Simulation summary

Formula & Space group & Theory & g(E$_{F}$) [per eV per atom] \\
\hline
Sc-Pt compound Sc$_{4}$Pt$_{3}$ & R$\bar{3}$ & r2SCAN & 0.67 \\
gold antimonide (AuSb$_{5}$) & C2/m & r2SCAN+rVV10 & 0.42 \\
La-Pt-Ga compound La$_{2}$Pt$_{2}$Ga & Cmmm & r2SCAN & 0.62 \\
Ba3Mg2Bi2Sb2 & C2/m & r2SCAN+rVV10 & 0.094 \\
silver bromide (Ag$_{2}$Br$_{3}$) & C2/m & r2SCAN+rVV10 & 0.57 \\
La-Mg-Pt-Ga compound LaMg$_{2}$PtGa & I4mm & r2SCAN & 0.62 \\
LaPd3Al2 & P6/mmm & r2SCAN & 0.50 \\
Ba2Sc2Sb2S & I4/mmm & r2SCAN+rVV10 & 0.94 \\
Co-Ni compound Co$_{2}$Ni$_{3}$ & R$\bar{3}$m & r2SCAN & 0.97 \\
zirconium palladium silicide (ZrPdSi$_{3}$) & P2/m & r2SCAN & 0.22 \\
Cs6VAs4 & P63mc & r2SCAN+rVV10 & 0.65 \\
calcium niobium platinum germanide (Ca$_{2}$NbPt$_{3}$Ge$_{4}$) & P$\bar{4}$m2 & r2SCAN & 0.38 \\
Sm-Cu-Pb compound SmCuPb & P6$_{3}$/mmc & r2SCAN & 0.27 \\
Ca3PtIn3Ge2 & P-62m & r2SCAN & 0.25 \\
manganese zinc nitride (Mn$_{7}$ZnN$_{2}$) & P4/mmm & r2SCAN & 0.24 \\
Ti-Co-Ni compound Ti$_{5}$Co$_{4}$Ni & P4/mmm & r2SCAN & 0.71 \\
Eu4Ir & I41/amd & r2SCAN & 0.90 \\
La2Al2Se & R-3m & r2SCAN+rVV10 & 0.45 \\
Cu$_{2}$MgSbSe$_{4}$ & I$\bar{4}$2m & r2SCAN+rVV10 & 0.44 \\
indium(I) fluoride & P4/nmm & r2SCAN+rVV10 & 0.076 \\
Zr-Mn compound Zr$_{3}$Mn & P4/mmm & r2SCAN & 0.99 \\
Ba-Cu-Ga compound BaCu$_{3}$Ga$_{2}$ & C2/m & r2SCAN & 0.49 \\
Mn-Rh-Zn compound MnRh$_{2}$Zn & P4/mmm & r2SCAN & 0.57 \\
Y-Ni-Zn compound YNiZn$_{4}$ & Pmma & r2SCAN & 0.46 \\